At the vdW-DF-C09 level, hexagonal Al$_3$CoIrNiZr$_3$ in P$\bar{6}$2c shows a density of states within about 0.4 eV of the Fermi level of 0.545 states/eV per atom.
According to TASK, orthorhombic In$_2$Pu in Cmmm (+2.25% biaxial strain parallel to (100), zero out-of-plane strain) (remark: not the ground state) has a density of states within about 0.4 eV of the Fermi level of 1.446 states/eV per atom and a largest spin moment on one atom of 5.628 μB.